DFT results

CaLa$_{27}$Zr$_{4}$ (space group #221) was studied in DFT-PBEsol, where its density of states within about 0.4 eV of the Fermi level equals 1.493 states/eV per atom.

Within hybrid DFT (HSE06), a Hf-on-Ca substitution ($\mathrm{Hf_{Ca}}$) in Ca$_{6}$YSe$_{8}$ (space group #139) (site fraction 1/12) is found to have a substitution energy of -1.86 eV.

The (100) surface of WVO4 (space group Pmn21) (5.6 Å film) was studied in DFT-PBEsol, where its net moment equals 0.29 μB per atom.

Within DFT-PBEsol, a vanadium-on-Cu substitution in Cu3Au-type PdCu$_{3}$ (site fraction 1/24) is found to have a density of states within about 0.4 eV of the Fermi level of 0.399 states/eV per atom, a spin polarisation near the Fermi level of 8.32 %, a net spin moment of the cell of 0.572 μB and a largest spin moment on one atom of 0.510 μB.